DFT results

GGA-PBE run on CoNiSi4 (P4/mmm, no. 123), -2% uniaxial deformation along [001] (remark: without LO-TO splitting) finished: highest zone-center phonon = 432 cm⁻¹
PET-MAD-S 1.6 (machine-learned potential) run on In2TeS (P21/m, no. 11) finished: highest zone-centre vibration of the computed cell = 294.1 cm⁻¹, energy relative to the Fmmm order = -4.408 meV/atom
MACE-MPA-0 (machine-learned potential) run on Y3ScNi4Sb4 (P-43m, no. 215) finished: bulk modulus = 99 GPa
MACE-MPA-0 (machine-learned potential) run on Mg2CuZnO4 (P4mm) finished: elastic constant C44 = 85.88 GPa
r²SCAN run on Heusler MnFe2Si finished: density of states within about 0.2 eV of the Fermi level = 0.948 states/eV per atom, mean Fermi velocity = 2.966 10⁵ m/s, spin polarisation near the Fermi level = -33.25 %, largest spin moment on one atom = 2.537 μB
rev-vdW-DF2 run on FeNiCl4 (C2/m, no. 12), +1.6% uniaxial deformation along [010] finished: lattice constant a = 11.60 Å, lattice constant b = 3.525 Å, lattice constant c = 6.028 Å, density = 3.514 g/cm³, mean distance to the nearest neighbour = 2.405 Å, shortest distance from Cl to its first shell of neighbours = 2.395 Å
AM05 run on MoW2S9 (Cmmm, no. 65) finished: theoretical band gap = 0.0 eV
MACE-MPA-0 (machine-learned potential) run on LuTiTeO6 (P312, no. 149) finished: elastic constant C44 = 82.12 GPa
rigid-ion Morse (force field) run on Mg4SnSiO8 (F-43m, no. 216) finished: shear modulus (Hill average) = 57.54 GPa, Young's modulus (Hill average) = 153.0 GPa, elastic constant C11 = 202.7 GPa, elastic constant C12 = 122.7 GPa, elastic constant C44 = 73.44 GPa, Poisson's ratio (Hill average) = 0.329
r²SCAN run on BaGe (Cmcm), +2% uniaxial strain along [001] (remark: doubtful: it includes the strain energy of another functional's geometry) finished: energy relative to the unstrained cell = -1.937 meV/atom
PET-OMAD-S (machine-learned potential) run on InGa3Al2N6 (Cm, no. 8) finished: shear modulus (Hill average) = 93.47 GPa, Young's modulus (Hill average) = 238.2 GPa, Poisson's ratio (Hill average) = 0.274, Vickers hardness (empirical estimate) = 14.11 GPa, longitudinal speed of sound in a polycrystal = 7.411 km/s, transverse speed of sound in a polycrystal = 4.134 km/s
vdW-DF-C09 run on NbWN2Cl2 (Cm, no. 8) finished: volume = 15 Å³ per atom
MACE-MPA-0 (machine-learned potential) run on BaPbSn2O6 (P4/mmm, no. 123) finished: elastic constant C44 = 77.47 GPa, Poisson's ratio (Hill average) = 0.258, longitudinal speed of sound in a polycrystal = 5.555 km/s, transverse speed of sound in a polycrystal = 3.171 km/s, elastic Debye temperature = 432.0 K
GGA-PBEsol run on Fe2PtPd3Ni2 (Amm2, no. 38), +2.4% uniaxial deformation along [010] finished: lattice constant a = 3.623 Å, lattice constant b = 7.712 Å, lattice constant c = 7.496 Å, density = 11.79 g/cm³, mean distance to the nearest neighbour = 2.570 Å, shortest distance from Pd to its first shell of neighbours = 2.571 Å
GGA-PBEsol run on Sc3In2N5 (Immm, no. 71), P = 20 GPa finished: theoretical smallest direct gap = 0.987 eV
GGA-PBE run on Mo2SeS3, two-dimensional (2D) nanosheet (remark: without LO-TO splitting) finished: highest zone-center phonon = 440 cm⁻¹